Calculated properties

HSE06 ΔSCF on r2SCAN+rVV10 geometries run on surface-hydroxylated m-ZrO2(-111) (4.5 OH_br/nm²), surface Zr atom (bonded to 7 O, and to O of the adsorbate; 1.7 Å below the adsorbate-free surface's top heavy atom) beside intact adsorbed Si(OEt)4, θ = 0.75 nm⁻² (remark: its lab check passed, but had no case like this; a bond of the surface opens; less sure for a transition metal in a compound) finished: binding energy offset of the zirconium 3d5/2 photoemission peak from the substrate's own peak = 0.32 eV